First-principles data

Compound; Space group; Case; Theory; Remark; Electron affinity [eV]; lab value
ordered InTe₀.₅Se₀.₅; Cm; atomically thin sheet, 1 layer; r2SCAN+D3(BJ); doubtful; 4.00; -
KInTe2; I4/mcm; (101) surface, 11.1 Å film; PBE; -; 3.21; -
wurtzite GaP(10-10) surface; -; 13.5 Å film; PBE+D3(BJ); -; 3.86; GaP (F-43m): electron affinity = 4 eV (300 K)
SrFCl; P63/mmc; (11-20) surface, 6.2 Å film; PBE+D3; -; 0.59; -
2H-WTe₂; -; atomically thin sheet, 1 layer; PBE+SOC; -; 3.62; -
Mo2SSe2Te; P21/m; sheet, 1 layer; PBE+D3(BJ); doubtful; 3.70; -
ordered PbSe₀.₅Te₀.₅(110) surface; Pmc2₁; 15.9 Å film; PBEsol; -; 4.25; -
β-cristobalite SiO₂(110) surface; I-42d; 8.8 Å film; r2SCAN; -; 4.12; SiO2 (amorphous): electron affinity = 0.9 eV (298 K)
BiSbSeTe₂; -; atomically thin sheet; PBE; doubtful; 4.12; -
Li2AgCl3; Immm; (010) surface, 5.2 Å film; revPBE; -; 2.56; -
InGaS₃(11-20) surface; R3c; 12.7 Å film; PBEsol+D3; doubtful: the cells may differ in a second way, such as a distortion that only some of them made, so their differences needn't come from the stated change; 5.13; -
Sr₂ScVO₆(100) surface; I4/m; 8.3 Å film; PBEsol; -; 4.45; -
cuprite Cu₂O(111) surface; -; 7.3 Å film; PBEsol; -; 4.26; Cu2O (cuprite, Pn-3m): electron affinity = 3.1 eV (300 K, approximate value)
ZnSiN₂(11-20) surface; P3m1; 7.7 Å film; RPBE; -; 3.78; -
GeSe₂; P-3m1; atomically thin sheet, 1 layer; RPBE+D3; -; 5.21; -
ordered Ga₀.₂Al₀.₈P(100) surface; I-4; 4.4 Å film; HSE06@PBE; -; 4.87; -